ordered AlP0.4As0.2Sb0.4 (R3m) by MACE-MPA-0 (machine-learned potential) (remark: without LO-TO splitting) → highest Γ-point phonon frequency 419 1/cm
IrTa (Pnma) by GGA-PBEsol → B0 263 GPa